{"compound": "monoclinic AlSc4SiNO8", "space_group": "P2_1/c", "method": "MACE-MPA-0 (machine-learned potential)", "B0 [GPa]": 144}
{"compound": "hexagonal GaPdV", "space_group": "P6_3/mmc", "method": "PET-OMat-S (machine-learned potential)", "remark": "not the ground state", "B0 [GPa]": 137}
{"compound": "cubic SnNiLuLi", "space_group": "F-43m", "method": "PBEsol", "B0 [GPa]": 101}
{"compound": "orthorhombic Al2InCo", "space_group": "Cmcm", "method": "MACE-MPA-0 (machine-learned potential)", "remark": "doubtful: it relaxed to a cell whose proportions differ from the given one's by over 8%", "B0 [GPa]": 101}